Relaxed structures from a DFT study of an O vacancy near the interface of amorphous La2O3 on amorphous HfO2

They can include metastable forms and reference structures, such as a clean host or a free molecule. Learned potentials proposed many of the starting structures, and made any amorphous part.

A periodic cell (Hf40La36O133, charge -1, net moment 1 μB), relaxed in r2SCAN:
209
Lattice="11 0 0 0 11 0 0 0 24.8596" pbc="T T T"
La 2.003 9.145 0.088
La 1.275 4.677 0.343
O 4.449 6.151 0.289
O 8.288 2.15 0.43
Hf 9.702 7.101 0.359
O 0.621 7.338 0.884
La 7.619 10.533 0.933
O 0.749 10.799 0.907
La 4.368 1.933 1.11
O 0.337 3.016 1.528
La 7.596 4.366 1.491
O 8.906 8.511 1.467
O 5.928 8.565 1.586
O 9.508 5.639 1.765
O 2.921 8.529 2.07
O 6.011 0.591 2.291
O 3.68 3.811 2.357
La 4.039 6.011 2.845
La 0.764 0.785 2.995
O 3.252 0.83 3.146
O 6.374 5.71 3.059
La 4.573 9.78 3.244
La 0.792 7.966 3.328
O 9.493 0.145 3.417
La 7.71 7.697 3.425
O 8.163 3.479 3.568
La 10.607 4.277 3.701
O 1.578 5.874 3.78
La 7.571 1.234 4.019
La 3.454 2.777 4.544
O 9.741 7.837 4.483
O 6.625 9.409 4.521
O 1.104 10.01 4.495
O 0.974 2.578 4.559
O 4.28 4.943 5.04
O 3.882 8.203 5.01
O 5.76 2.255 5.265
La 6.596 4.504 5.32
La 9.866 10.064 5.708
O 7.327 6.656 5.824
O 10.016 4.366 5.891
O 8.469 0.905 6.207
La 2.609 6.401 6.335
La 2.655 10.461 6.254
O 0.676 7.668 6.529
La 9.608 6.56 6.645
La 5.689 8.232 6.569
O 2.832 1.921 6.75
La 0.489 2.627 6.933
O 5.066 10.463 7.131
O 0.558 10.875 7.202
La 6.553 1.23 7.432
O 1.685 4.548 7.639
O 9.091 8.821 7.67
O 6.465 3.556 7.905
O 4.341 5.859 7.884
O 3.055 8.719 7.859
La 3.901 3.508 8.275
La 0.639 8.842 8.561
O 9.62 5.997 8.953
O 5.899 8.145 9.1
O 0.481 2.408 9.345
La 4.348 9.992 9.408
O 7.409 0.247 9.543
O 4.486 1.393 9.548
La 7.695 4.812 9.569
La 8.033 8.932 9.73
La 0.573 4.959 9.953
La 3.985 6.638 9.984
O 1.703 7.1 10.014
O 2.068 10.341 10.024
La 9.701 0.987 10.201
O 2.898 4.102 10.36
O 10.221 9.591 10.419
O 9.026 3.317 10.573
La 2.117 1.456 10.737
O 5.876 4.109 11.131
La 6.159 1.792 11.323
O 3.917 8.599 11.569
O 7.797 6.009 11.686
La 1.3 8.845 11.79
O 8.37 1.149 12.178
O 0.086 1.334 12.187
O 4.44 5.922 12.344
O 10.799 7.04 12.329
O 7.563 9.531 12.321
O 3.859 1.677 12.364
O 0.936 4.601 12.419
La 3.182 3.944 12.765
Hf 6.381 5.173 12.831
La 9.621 3.193 12.925
La 8.687 7.683 13.081
O 2.058 10.723 13.188
O 7.198 3.314 13.341
Hf 4.247 7.724 13.343
O 6.011 0.774 13.605
O 2.237 7.461 13.564
O 6.243 7.204 13.69
Hf 8.03 10.927 13.651
Hf 0.74 6.139 13.818
Hf 3.861 0.383 14.004
O 9.842 9.852 13.957
Hf 0.399 0.522 14.123
O 4.436 9.461 14.424
O 5.223 4.392 14.476
O 9.632 1.487 14.62
O 1.35 2.22 14.649
O 10.614 4.537 14.733
O 7.933 5.831 14.787
O 2.383 5.022 14.876
Hf 6.279 2.453 14.956
O 10.348 7.237 15
O 4.212 2.01 15.071
O 7.715 8.981 15.424
O 4.453 7.076 15.477
O 7.483 0.811 15.674
Hf 6.6 7.125 15.753
O 2.796 10.91 15.912
O 8.113 3.386 16.043
Hf 1.156 3.666 15.972
Hf 9.817 8.92 16.024
O 0.171 10.551 15.956
Hf 4.127 4.935 16.108
Hf 9.37 5.354 16.164
Hf 3.972 9.126 16.426
O 5.166 0.026 16.526
Hf 9.196 1.551 16.786
O 5.505 2.993 16.889
O 2.952 3.439 16.863
O 0.383 5.658 16.906
O 8.658 7.118 17.034
Hf 6.876 10.262 17.042
Hf 3.77 1.515 17.161
O 10.683 2.939 17.164
O 5.932 5.613 17.157
O 2.264 8.328 17.182
O 5.793 8.462 17.209
O 8.905 10.493 17.355
Hf 1.434 10.29 17.567
O 3.339 6.017 17.659
O 10.876 8.742 17.785
Hf 7.156 3.582 17.888
O 1.815 1.388 17.972
O 8.765 4.84 18.106
Hf 1.41 6.655 18.267
O 3.503 10.286 18.282
Hf 4.872 6.221 18.948
O 9.896 1.183 19.009
O 1.425 4.46 19.011
O 6.296 10.325 19.007
O 4.604 1.658 19.159
Hf 0.584 2.617 19.165
Hf 8.912 6.546 19.151
O 8.486 8.537 19.181
Hf 9.921 10.047 19.231
O 6.889 6.495 19.647
O 0.972 10.401 19.612
O 10.876 6.88 19.693
O 7.098 3.148 19.819
O 4.53 4.519 19.834
Hf 4.481 10.748 19.943
O 2.731 6.619 20.092
O 4.809 7.926 20.052
Hf 6.718 8.608 20.151
O 10.018 3.254 20.43
Hf 8.526 1.809 20.533
O 1.759 2.561 20.831
Hf 5.274 2.767 20.808
Hf 2.457 4.653 20.799
O 8.584 10.76 20.848
O 10.373 9.045 21.219
O 3.16 9.62 21.161
O 9.093 5.822 21.32
O 5.759 9.917 21.416
Hf 1.212 9.926 21.489
O 0.699 5.172 21.551
O 4.145 1.028 21.662
O 6.703 1.633 21.76
Hf 3.633 7.634 21.822
O 7.615 7.932 21.804
Hf 10.855 6.997 21.922
O 3.756 3.479 22.016
Hf 10.148 4.043 22.347
O 6.163 4.221 22.282
O 1.576 8.081 22.435
O 9.111 2.176 22.508
Hf 7.394 5.928 22.512
Hf 8.637 9.532 22.545
O 3.036 5.824 22.582
O 1.094 0.422 22.719
O 5.42 6.679 22.687
Hf 2.496 1.99 22.81
Hf 5.043 10.701 23.135
O 0.68 3.095 23.398
O 9.778 8.069 23.393
O 8.407 4.379 23.484
Hf 7.257 2.551 23.566
Hf 4.539 4.767 23.588
O 10.644 5.715 23.703
O 4.146 8.816 23.656
O 6.734 9.424 23.841
O 9.106 10.714 23.994
O 3.389 0.561 24.129
O 6.066 0.96 24.28
O 3.11 3.374 24.362
O 7.46 6.631 24.462
La 10.503 1.41 24.611
Hf 5.714 7.739 24.65
O 5.869 3.625 24.783

A periodic cell (Hf40La36O133), relaxed in r2SCAN:
209
Lattice="11 0 0 0 11 0 0 0 24.8596" pbc="T T T"
La 1.985 9.23 0.046
O 4.44 6.173 0.247
La 1.375 4.724 0.291
Hf 9.719 7.137 0.395
O 8.295 2.22 0.474
O 0.63 7.381 0.893
O 0.722 10.834 0.919
La 7.648 10.597 0.959
La 4.389 1.99 1.092
O 0.371 3.106 1.488
La 7.581 4.43 1.487
O 8.915 8.571 1.466
O 5.914 8.59 1.578
O 9.454 5.731 1.831
O 2.923 8.59 2.033
O 6.017 0.644 2.299
O 3.607 3.881 2.284
La 4.02 6.071 2.81
La 0.761 0.835 2.982
O 3.25 0.888 3.108
O 6.347 5.75 3.056
La 4.564 9.828 3.217
La 0.804 8.026 3.316
O 9.479 0.196 3.395
La 7.714 7.733 3.405
O 8.14 3.538 3.567
La 10.617 4.348 3.666
O 1.576 5.933 3.793
La 7.577 1.302 4.016
O 0.97 2.637 4.525
La 3.437 2.822 4.5
O 9.739 7.892 4.475
O 6.606 9.428 4.516
O 1.107 10.071 4.483
O 4.264 4.986 4.991
O 3.851 8.247 4.983
O 5.749 2.309 5.273
La 6.575 4.557 5.274
La 9.866 10.102 5.683
O 7.325 6.689 5.801
O 10.016 4.407 5.865
O 8.494 0.966 6.211
La 2.655 10.476 6.243
La 2.59 6.413 6.298
O 0.673 7.692 6.505
La 5.67 8.246 6.524
La 9.595 6.591 6.622
O 2.813 1.938 6.694
La 0.454 2.637 6.875
O 5.06 10.465 7.124
O 0.565 10.884 7.191
La 6.551 1.24 7.408
O 1.637 4.563 7.629
O 9.101 8.862 7.634
O 4.32 5.812 7.854
O 3.08 8.669 7.85
O 6.448 3.524 8.013
La 3.87 3.488 8.233
La 0.643 8.851 8.53
O 9.534 6.074 8.963
O 5.922 8.085 9.106
O 0.481 2.385 9.284
La 4.366 9.945 9.384
O 7.358 0.222 9.516
O 4.42 1.365 9.536
La 7.667 4.822 9.593
La 8.056 8.928 9.667
La 0.528 4.929 9.878
La 3.927 6.607 9.934
O 1.653 7.077 9.993
O 2.09 10.308 9.989
La 9.671 1.007 10.135
O 2.866 4.071 10.335
O 10.228 9.64 10.384
O 9.107 3.354 10.466
La 2.103 1.431 10.661
O 5.89 4.032 11.188
La 6.058 1.728 11.284
O 3.894 8.563 11.533
La 1.284 8.837 11.748
O 7.993 5.682 11.946
O 8.304 1.184 12.098
O 0.039 1.362 12.15
O 4.408 5.864 12.31
O 7.586 9.491 12.302
O 3.803 1.626 12.354
O 0.881 4.644 12.389
O 10.756 7.107 12.359
La 3.114 3.909 12.742
La 9.529 3.311 12.82
Hf 6.343 5.057 12.888
La 8.649 7.636 13.123
O 1.983 10.697 13.183
Hf 4.211 7.668 13.284
O 7.188 3.249 13.517
O 2.213 7.451 13.536
O 5.963 0.715 13.598
O 6.225 7.117 13.634
Hf 7.982 10.953 13.565
Hf 0.714 6.145 13.794
Hf 3.809 0.346 13.993
Hf 0.344 0.587 14.034
O 9.792 9.9 14.075
O 4.385 9.407 14.394
O 9.574 1.602 14.525
O 5.166 4.339 14.492
O 1.345 2.237 14.551
O 10.534 4.582 14.722
O 2.342 4.993 14.848
O 7.872 5.771 14.984
O 10.316 7.262 15.033
O 4.137 1.967 15.077
Hf 6.227 2.349 15.06
O 4.38 7.016 15.415
O 7.623 8.852 15.446
O 7.491 0.656 15.62
Hf 6.462 7.084 15.695
Hf 1.075 3.636 15.91
O 2.676 10.822 15.859
Hf 4.052 4.847 16.107
Hf 9.707 8.967 16.082
O 10.922 10.993 16.109
Hf 9.458 5.55 16.22
O 7.86 2.986 16.442
Hf 3.856 9.065 16.377
O 5.102 0.033 16.458
Hf 9.293 1.384 16.601
O 5.341 3.045 16.903
O 2.827 3.413 16.859
O 0.455 5.639 16.891
Hf 6.758 10.149 16.985
O 10.635 2.919 17.117
O 5.916 5.627 17.137
O 8.854 7.262 17.136
Hf 3.699 1.505 17.181
O 2.161 8.299 17.174
O 5.652 8.382 17.19
O 8.724 10.453 17.406
Hf 1.381 10.331 17.532
O 3.373 5.998 17.646
O 10.797 9.018 17.763
O 1.759 1.379 17.961
Hf 6.889 3.89 17.976
O 8.672 4.935 18.066
O 3.439 10.274 18.2
Hf 1.474 6.546 18.292
O 9.617 1.272 18.792
O 6.202 10.303 18.933
O 1.386 4.428 19.046
Hf 4.895 6.306 18.952
O 4.499 1.619 19.149
Hf 0.478 2.558 19.186
Hf 8.952 6.606 19.213
O 8.524 8.55 19.269
Hf 9.807 10.163 19.366
O 7.191 2.678 19.513
O 5.168 4.416 19.473
O 0.912 10.468 19.501
O 6.897 6.603 19.595
O 10.963 6.946 19.652
Hf 4.38 10.702 19.929
O 2.934 6.443 20.074
O 4.801 8.013 20.072
Hf 6.74 8.71 20.195
O 9.994 3.265 20.463
Hf 8.654 1.663 20.699
Hf 5.392 2.729 20.716
O 1.727 2.541 20.839
O 8.237 10.59 20.827
Hf 2.317 4.632 20.867
O 3.008 9.645 21.056
O 10.29 9.061 21.231
O 9.089 5.882 21.316
O 5.649 9.959 21.415
Hf 1.048 10.101 21.443
O 0.63 5.244 21.538
O 4.164 1.064 21.669
O 6.764 1.68 21.798
O 3.83 3.581 21.821
Hf 3.593 7.706 21.83
O 7.566 7.951 21.858
Hf 10.848 7.093 21.98
O 6.234 4.244 22.206
Hf 10.132 4.092 22.377
O 1.531 8.18 22.403
Hf 7.395 5.972 22.528
O 9.156 2.221 22.615
O 2.96 5.877 22.628
O 5.389 6.679 22.649
Hf 8.583 9.549 22.611
Hf 2.556 1.996 22.763
O 1.201 0.44 22.858
Hf 5.069 10.76 23.162
O 0.715 3.174 23.366
O 9.759 8.116 23.436
O 8.423 4.447 23.522
Hf 4.561 4.813 23.492
Hf 7.275 2.61 23.601
O 4.136 8.848 23.611
O 10.658 5.776 23.719
O 6.726 9.478 23.852
O 9.099 10.788 23.998
O 3.452 0.589 24.169
O 3.176 3.378 24.236
O 6.102 1.02 24.3
O 7.427 6.675 24.475
La 10.535 1.483 24.612
O 5.873 3.706 24.738
Hf 5.686 7.766 24.652

A periodic cell (Hf40La36O133), relaxed in r2SCAN:
209
Lattice="11 0 0 0 11 0 0 0 24.8596" pbc="T T T"
La 2.018 9.202 0.081
O 4.465 6.227 0.281
La 1.339 4.723 0.367
Hf 9.726 7.139 0.384
O 8.309 2.223 0.462
O 0.647 7.381 0.894
O 0.781 10.855 0.912
La 7.652 10.601 0.967
La 4.38 2.002 1.108
O 0.361 3.074 1.533
La 7.598 4.435 1.522
O 8.946 8.559 1.487
O 5.949 8.639 1.584
O 9.517 5.693 1.798
O 2.936 8.58 2.057
O 6.014 0.667 2.294
O 3.631 3.888 2.327
La 4.036 6.093 2.836
La 0.75 0.838 2.993
O 6.361 5.776 3.064
O 3.244 0.89 3.153
La 4.575 9.843 3.227
La 0.778 8.021 3.314
O 9.46 0.2 3.401
La 7.711 7.754 3.429
O 8.136 3.537 3.59
La 10.602 4.343 3.695
O 1.569 5.934 3.792
La 7.544 1.298 4.047
La 3.42 2.85 4.517
O 9.738 7.88 4.497
O 6.622 9.475 4.515
O 1.088 10.06 4.493
O 0.948 2.632 4.553
O 4.26 4.992 5.02
O 3.878 8.234 4.965
O 5.724 2.31 5.295
La 6.571 4.567 5.325
La 9.847 10.114 5.678
O 7.314 6.722 5.816
O 9.988 4.415 5.884
O 8.47 0.967 6.24
La 2.663 10.565 6.224
La 2.578 6.452 6.291
O 0.648 7.674 6.548
La 5.652 8.283 6.536
O 2.781 1.978 6.743
La 9.57 6.592 6.665
La 0.409 2.678 6.907
O 5.072 10.529 7.105
O 0.544 10.963 7.176
La 6.541 1.284 7.457
O 1.633 4.604 7.624
O 9.134 8.856 7.638
O 4.328 5.905 7.827
O 3.064 8.802 7.817
O 6.436 3.643 7.879
La 3.884 3.557 8.19
La 0.65 8.948 8.495
O 9.443 5.953 9.017
O 5.875 8.139 9.081
O 0.277 2.527 9.339
La 4.365 10.069 9.393
O 4.517 1.464 9.476
O 7.306 0.148 9.573
La 7.553 4.759 9.609
La 8.028 8.878 9.669
La 0.596 5.05 9.88
La 3.981 6.716 9.911
O 1.692 7.145 9.92
O 2.069 10.432 9.978
La 9.612 0.936 10.158
O 2.865 4.094 10.268
O 10.222 9.602 10.383
O 8.451 2.956 10.537
La 2.045 1.564 10.6
La 6.156 1.734 11.343
O 5.777 4.02 11.29
O 3.893 8.652 11.52
La 1.295 8.826 11.699
O 10.996 1.406 12.075
O 8.09 5.445 12.054
O 7.511 9.191 12.142
O 4.455 5.979 12.222
O 10.8 7.017 12.244
O 8.371 0.981 12.346
O 3.777 1.615 12.265
O 0.93 4.569 12.335
La 3.239 3.941 12.668
La 9.372 3.266 12.836
Hf 6.316 5.042 12.964
La 8.711 7.465 13.083
O 1.899 10.572 13.2
Hf 4.24 7.742 13.271
O 2.256 7.402 13.463
Hf 7.771 10.586 13.53
O 5.907 0.571 13.614
O 7.095 3.166 13.613
O 6.246 7.111 13.634
Hf 0.772 6.083 13.711
Hf 0.252 0.511 13.88
O 9.765 9.904 13.937
Hf 3.638 0.464 13.969
O 1.751 1.946 14.335
O 4.304 9.508 14.407
O 5.044 4.558 14.461
O 10.528 4.622 14.653
O 10.207 2.035 14.807
O 2.258 4.888 14.768
O 4.263 2.034 15.03
O 7.858 5.733 15.023
O 10.37 7.275 14.95
Hf 6.316 2.071 15.186
O 7.652 8.855 15.314
O 7.825 0.555 15.429
O 4.365 7.097 15.408
Hf 0.984 3.337 15.541
Hf 6.453 7.09 15.689
O 0.072 10.771 15.917
Hf 9.814 8.963 16.027
O 2.863 10.959 15.982
Hf 3.946 4.832 16.091
Hf 9.56 5.649 16.186
Hf 3.806 9.058 16.376
O 5.51 0.521 16.578
O 7.863 2.737 16.596
Hf 9.575 1.264 16.721
O 2.69 3.345 16.708
O 5.284 3.229 16.905
O 0.435 5.74 16.923
Hf 6.855 10.181 16.95
O 8.857 7.333 17.101
O 2.133 8.335 17.101
O 5.682 8.507 17.095
Hf 3.767 1.609 17.166
O 10.85 2.872 17.183
O 5.91 5.682 17.206
O 8.814 10.33 17.34
O 3.35 6.051 17.623
Hf 1.359 10.461 17.577
O 10.877 8.945 17.789
Hf 6.979 3.929 17.853
O 8.745 4.963 17.977
O 1.942 1.403 18.128
O 3.581 10.226 18.209
Hf 1.448 6.67 18.281
O 9.306 1.3 18.859
O 6.359 10.297 18.938
O 1.498 4.538 19.038
Hf 4.828 6.312 18.97
Hf 0.68 2.742 19.126
O 4.618 1.664 19.152
Hf 8.968 6.619 19.185
Hf 9.845 10.229 19.204
O 8.566 8.573 19.31
O 7.085 3.062 19.623
O 6.904 6.546 19.603
O 0.86 10.623 19.641
O 10.932 6.949 19.693
O 4.612 4.554 19.788
Hf 4.505 10.746 19.89
O 2.836 6.653 20.069
O 4.848 8.017 20.07
Hf 6.767 8.652 20.193
O 10.102 3.214 20.441
Hf 8.514 1.845 20.634
O 1.839 2.656 20.842
Hf 5.291 2.792 20.769
Hf 2.508 4.712 20.847
O 8.593 10.821 20.945
O 3.135 9.666 21.069
O 9.127 5.867 21.305
O 10.4 9.109 21.265
O 5.789 10.007 21.394
O 0.734 5.239 21.536
Hf 1.204 10.017 21.47
O 4.174 1.07 21.642
O 6.729 1.747 21.773
Hf 3.663 7.72 21.836
Hf 10.898 7.07 21.947
O 7.636 7.976 21.853
O 3.836 3.544 22.019
O 6.232 4.296 22.264
Hf 10.207 4.101 22.36
O 1.614 8.149 22.425
Hf 7.441 5.985 22.54
O 9.153 2.251 22.577
O 3.071 5.893 22.575
Hf 8.674 9.573 22.602
O 1.138 0.483 22.735
O 5.452 6.737 22.695
Hf 2.542 2.049 22.801
Hf 5.086 10.785 23.131
O 0.729 3.157 23.401
O 9.809 8.1 23.422
O 8.467 4.459 23.514
Hf 7.293 2.64 23.605
Hf 4.591 4.841 23.579
O 4.173 8.894 23.623
O 10.705 5.769 23.702
O 6.762 9.499 23.848
O 9.155 10.756 24.046
O 3.438 0.628 24.129
O 6.107 1.039 24.278
O 3.155 3.438 24.344
O 7.477 6.692 24.494
La 10.534 1.482 24.623
Hf 5.739 7.808 24.65
O 5.897 3.709 24.788

A periodic cell (Hf40La36O133, charge +2), relaxed in HSE06:
209
Lattice="11 0 0 0 11 0 0 0 24.8596" pbc="T T T"
La 2.016 9.16 0.129
O 4.474 6.18 0.274
O 8.328 2.203 0.436
La 1.319 4.656 0.38
Hf 9.714 7.111 0.393
O 0.624 7.377 0.901
O 0.79 10.84 0.905
La 7.635 10.553 0.973
La 4.388 1.957 1.116
O 0.362 3.025 1.511
La 7.604 4.402 1.54
O 8.902 8.516 1.482
O 5.942 8.631 1.562
O 9.524 5.641 1.77
O 2.934 8.528 2.066
O 6.032 0.639 2.285
O 3.639 3.829 2.314
La 4.022 6.014 2.829
La 0.76 0.794 3.002
O 3.264 0.847 3.132
O 6.354 5.744 3.053
La 4.577 9.796 3.223
La 0.777 7.981 3.329
O 9.473 0.195 3.414
La 7.705 7.715 3.448
O 8.141 3.528 3.596
La 10.626 4.302 3.708
O 1.573 5.905 3.779
La 7.562 1.297 4.033
O 0.977 2.595 4.535
La 3.444 2.785 4.515
O 9.736 7.864 4.501
O 6.575 9.39 4.498
O 1.082 10.017 4.478
O 4.248 4.95 4.992
O 3.84 8.259 5.008
O 5.748 2.299 5.287
La 6.546 4.559 5.3
La 9.851 10.088 5.671
O 7.307 6.692 5.809
O 10.072 4.399 5.876
O 8.414 0.883 6.203
La 2.661 10.506 6.21
La 2.566 6.418 6.272
La 5.643 8.267 6.524
O 0.644 7.602 6.588
O 2.809 1.962 6.732
La 9.563 6.563 6.661
La 0.47 2.657 6.895
O 5.073 10.51 7.109
O 0.557 10.921 7.144
La 6.538 1.266 7.424
O 1.677 4.564 7.629
O 9.153 8.818 7.655
O 4.312 5.905 7.807
O 3.04 8.806 7.835
O 6.426 3.613 7.905
La 3.903 3.554 8.177
La 0.635 8.939 8.49
O 9.469 5.83 8.976
O 5.871 8.158 9.076
O 0.285 2.491 9.332
La 4.345 10.065 9.36
O 4.484 1.446 9.516
O 7.326 0.186 9.576
La 7.574 4.726 9.596
La 8.014 8.944 9.646
La 0.623 5.027 9.816
La 3.965 6.747 9.861
O 1.682 7.146 9.933
O 2.062 10.425 9.996
La 9.633 0.951 10.199
O 2.873 4.065 10.252
O 10.217 9.629 10.374
La 2.077 1.56 10.553
O 8.457 2.956 10.576
La 6.141 1.725 11.32
O 5.778 3.986 11.304
O 3.896 8.667 11.503
La 1.301 8.841 11.683
O 0.013 1.432 12.134
O 8.082 5.454 12.071
O 4.476 5.986 12.18
O 7.555 9.203 12.18
O 3.727 1.62 12.304
O 0.943 4.636 12.305
O 10.783 7.096 12.292
O 8.369 0.993 12.365
La 3.223 3.972 12.61
La 9.348 3.293 12.818
Hf 6.305 5.029 12.944
La 8.701 7.461 13.1
Hf 4.246 7.74 13.221
O 1.855 10.543 13.28
O 2.274 7.403 13.44
Hf 7.766 10.615 13.541
O 5.894 0.594 13.624
O 7.109 3.185 13.645
O 6.24 7.108 13.646
Hf 0.777 6.106 13.688
Hf 0.252 0.562 13.922
Hf 3.606 0.443 13.969
O 9.758 9.984 14.078
O 1.698 1.952 14.43
O 5.02 4.507 14.431
O 4.313 9.492 14.401
O 10.517 4.66 14.631
O 10.113 2.064 14.832
O 2.258 4.88 14.757
O 10.368 7.345 14.995
O 4.211 1.986 15.073
O 7.868 5.782 15.059
Hf 6.255 2.09 15.166
O 4.347 7.076 15.392
O 7.655 8.88 15.384
O 7.785 0.588 15.451
Hf 0.966 3.397 15.582
Hf 6.439 7.098 15.685
O 2.847 10.876 16.01
Hf 3.933 4.822 16.058
Hf 9.768 9.028 16.057
O 0.011 10.939 16.132
Hf 9.58 5.717 16.174
Hf 3.805 8.962 16.329
O 5.496 0.547 16.621
O 7.829 2.755 16.617
Hf 9.436 1.411 16.657
O 2.673 3.353 16.741
O 5.269 3.235 16.886
O 0.474 5.655 16.883
Hf 6.826 10.202 16.974
O 2.102 8.325 17.131
O 5.659 8.51 17.078
Hf 3.738 1.61 17.167
O 10.788 2.9 17.191
O 5.887 5.694 17.189
O 8.931 7.369 17.158
O 8.762 10.459 17.448
O 3.355 6.04 17.605
Hf 1.473 10.366 17.607
O 10.836 9.092 17.818
Hf 6.928 3.967 17.863
O 8.715 4.972 17.943
O 1.865 1.337 18.105
O 3.547 10.168 18.226
Hf 1.46 6.534 18.301
O 9.758 1.2 18.907
O 1.477 4.507 19.046
Hf 4.804 6.274 18.978
O 6.327 10.243 18.958
O 4.586 1.639 19.148
Hf 0.621 2.695 19.143
Hf 8.956 6.561 19.205
O 8.527 8.523 19.338
Hf 9.806 10.087 19.336
O 7.123 2.988 19.569
O 6.88 6.495 19.585
O 0.813 10.566 19.623
O 4.659 4.491 19.739
O 10.924 6.939 19.651
Hf 4.505 10.728 19.895
O 2.845 6.579 20.064
O 4.822 7.959 20.102
Hf 6.718 8.594 20.211
O 10.052 3.268 20.413
Hf 8.556 1.851 20.619
O 1.784 2.624 20.842
Hf 5.311 2.765 20.771
Hf 2.486 4.667 20.859
O 8.605 10.82 20.92
O 3.145 9.64 21.071
O 9.125 5.866 21.298
O 10.391 9.095 21.252
O 5.787 9.977 21.396
O 0.721 5.224 21.529
Hf 1.238 9.976 21.473
O 4.202 1.044 21.639
O 6.783 1.741 21.734
O 7.625 7.94 21.843
Hf 3.658 7.671 21.869
O 3.823 3.502 21.99
Hf 10.878 7.04 21.964
O 6.212 4.261 22.25
Hf 10.215 4.076 22.368
O 1.598 8.132 22.422
O 9.174 2.212 22.53
Hf 7.427 5.949 22.539
O 3.063 5.847 22.569
Hf 8.636 9.547 22.629
O 1.145 0.442 22.712
O 5.441 6.7 22.693
Hf 2.547 2.015 22.807
Hf 5.074 10.742 23.138
O 0.724 3.121 23.408
O 9.785 8.08 23.414
O 8.465 4.417 23.465
Hf 7.301 2.602 23.607
Hf 4.585 4.791 23.59
O 4.163 8.849 23.626
O 10.695 5.749 23.689
O 6.762 9.46 23.839
O 9.133 10.737 24.043
O 3.44 0.605 24.116
O 6.112 1 24.251
O 3.154 3.4 24.332
O 7.467 6.644 24.479
La 10.54 1.437 24.632
Hf 5.736 7.762 24.659
O 5.91 3.667 24.777
